{"formula": "HfFeAl5", "sg": "P4/mmm", "case": "-2.4% biaxial strain in the (110) plane", "xc": "DFT (PBEsol)", "mean atomic volume [Å³/atom]": 15.4}
{"formula": "Sc4CoCu3", "sg": "P4/mmm", "case": "-2.4% biaxial strain in the (001) plane", "xc": "MACE-MPA-0 (machine-learned potential)", "mean atomic volume [Å³/atom]": 16.3}
{"formula": "Al₂SnO₅", "sg": "Pnnm", "xc": "TASK", "calculated direct band gap [eV]": 4.532}
{"formula": "α-TeVO₄", "case": "(100)-plane biaxial strain: +1.5%, cell clamped out of plane", "xc": "PET-OMat-S+D3(BJ) (machine-learned potential)", "energy relative to the unstrained structure [meV atom⁻¹]": 3.671, "mean biaxial stress (tension positive) [GPa]": 2.996}
{"formula": "FeGaO3", "sg": "P63/mmc", "case": "spins up-down-up-down", "xc": "r2SCAN meta-GGA", "maximum spin magnetic moment on a single atom [μ_B]": 4.169, "energy relative to the FM-initialized state [meV per Fe atom]": -1.470, "experiment": "FeGaO3 (Pc2_1n, Pna21): ordered moment = 3.9 μB (for Fe, Fe1 site)"}
{"formula": "MnGeO₂", "sg": "Cmc2₁", "xc": "vdW-DF-C09", "maximum spin magnetic moment on a single atom [μ_B]": 4.258}
{"formula": "Y2SnTe4", "sg": "Cm", "case": "at 2 GPa", "xc": "TASK", "hole conductivity effective mass (directional harmonic mean) [m_e]": 0.592}
{"formula": "Pb₃CdSnTe₅", "sg": "R3m", "case": "(0001)-plane biaxial strain: +1.6%, cell clamped out of plane", "xc": "HSE06 hybrid DFT", "calculated band gap [eV]": 0.88}
{"formula": "TiSi2O6", "sg": "C2", "case": "+1.8% shear strain between [001] and [010]", "xc": "rSCAN", "remark": "doubtful", "CBM effective mass [m_e]": 6.59}
{"formula": "FePd₃Pt₅", "sg": "Imm2", "case": "ferromagnetic (001) sheets with alternating magnetization", "xc": "r2SCAN meta-GGA", "remark": "doubtful", "ΔE relative to the FM-initialized calculation [meV per Fe atom]": 77.51}
{"formula": "UFeGa₅", "sg": "P4/mmm", "xc": "mBEEF", "remark": "doubtful", "net magnetic moment μ [Bohr magnetons per atom]": 0.15}
{"formula": "ScZrN", "sg": "P6̄m2", "xc": "r2SCAN meta-GGA", "a-axis length [Å]": 3.192, "c [Å]": 10.85, "D_calc [g/cm3]": 5.208, "average nearest-neighbor distance [Å]": 2.374}
{"formula": "Nb5WCo4", "sg": "P4/mmm", "xc": "HSE06 hybrid DFT", "lowest zone-center optical phonon frequency (negative if imaginary) [1/cm]": 32.94}
{"formula": "LaY₂ScP₄", "sg": "Imma", "case": "-0.75% (001) biaxial strain", "xc": "r2SCAN meta-GGA", "mean atomic volume [Å³/atom]": 23.0}
{"formula": "CaAg₆Pb₂", "sg": "P4/mmm", "xc": "DFT (PBEsol)", "calculated band gap [eV]": 0.00}
{"formula": "CaCuAsF", "sg": "P4/nmm", "case": "+1% [100] uniaxial strain, lateral dimensions fixed", "xc": "MS1", "DOS near E_F (about ±0.2 eV) [states/eV per atom]": 0.326}
{"formula": "Zr₂TiS₄Se₂", "sg": "P3m1", "case": "+2% [112̄0] uniaxial strain", "xc": "rev-vdW-DF2", "calculated band gap [eV]": 0.00}
{"formula": "Zr₆FeGaSn", "sg": "P6̄", "case": "-3% (0001) biaxial strain", "xc": "r2SCAN meta-GGA", "strain along the (0001) plane normal [%]": 4.114}
{"formula": "Sc₂PbZrO₆", "sg": "R3", "xc": "mTASK", "onset of the high-absorption region (α ≥ 10/μm) [eV]": 5.025, "optical reflectance for 589 nm light [%]": 12.57, "index of refraction at 589 nm": 2.098, "extinction coefficient k at 589 nm": 0.000, "index of refraction at 193 nm": 2.961, "extinction coefficient k at 193 nm": 0.794}
{"formula": "AcAuTeO6", "sg": "P312", "case": "on the lattice of AcCuTeO6", "xc": "N12-SX", "remark": "doubtful: a missing or small moment may come from starting with too little spin, or none", "calculated band gap [eV]": 0.00}
{"formula": "Na₂HgMnCl₆", "sg": "R3", "xc": "PBEsol+DMFT", "max. long-lived d moment (PM state) [μ_B]": 4.831, "max. d-shell μ_inst [μ_B]": 4.849}
{"formula": "CoPd2", "sg": "Immm", "case": "spins parallel", "xc": "DFT (PBEsol)", "DOS near E_F (about ±0.4 eV) [states/eV per atom]": 1.124, "spin polarisation in the vicinity of the Fermi level [%]": -64.51, "maximum spin magnetic moment on a single atom [μ_B]": 2.009}
{"formula": "YZnPb", "sg": "P63/mmc", "case": "-2.25% biaxial strain in the (11-20) plane, other dimensions held", "xc": "DFT (PBEsol)", "DOS near E_F (about ±0.4 eV) [states/eV per atom]": 0.201, "energy relative to the unstrained structure [meV atom⁻¹]": 11.86, "mean biaxial stress (tension positive) [GPa]": -3.828}
{"formula": "W5Al2C3", "sg": "R-3m", "xc": "r2SCAN meta-GGA", "DOS near E_F (about ±0.2 eV) [states/eV per atom]": 0.604}